Calculated properties

| Formula | Space group | Case | Method | Calculated Eg [eV] | experiment |
|---|---|---|---|---|---|
| AlCs2OHF5 | C2/m | - | r2SCAN+rVV10 | 4.50 | - |
| Bi2Mg6Al3SbTe6 | P31m | - | DFT-HSE06 | 1.51 | - |
| lithium zinc aluminum phosphide (LiZnAlP2) | I2_12_12_1 | - | r2SCANh | 2.07 | - |
| thallium indium disulfide-II | R-3m | - | DFT-HSE06 | 1.23 | TlInS2 (C2/c): band gap 2.2 eV (indirect) |
| TlSe-type thallium indium ditelluride | - | - | DFT-HSE06 | 0.94 | band gap 0.86 eV (indirect) |
| Au6Pd4Po4Te7 | C2/m | spin-restricted | r2SCAN+rVV10 | 0.00 | - |
| ordered SnTe0.2S0.8 | Pnma | - | DFT-HSE06 | 1.21 | - |
| LiAlGeSi6As2 | P3m1 | - | DFT-HSE06 | 0.24 | - |
| thallium palladium selenide (TlPdSe2) | R-3m | - | DFT-HSE06 | 0.62 | - |
| ordered Cd0.5Zn0.5AsP | C222_1 | - | DFT-HSE06 | 1.37 | - |
| ordered BeSe0.5S0.5 | R3m | - | DFT-HSE06 | 3.44 | - |
| tantalum tungsten rhenium sulfide (TaW5ReS22) | P1 | - | HSE06+D3 | 1.93 | - |